Calculations on a Ga atom (bonded to 4 O at 1.81 to 1.85 Å) in amorphous indium gallium oxide with an atomic In:Ga ratio of 2:1 (defect-free, quenched sample 6) with LAK on r²SCAN geometries (remark: such values missed their lab check; a learned potential made the glass; the sign means little, as η is near 1) yield a quadrupole coupling C_Q of ⁷¹Ga of 12.1 MHz.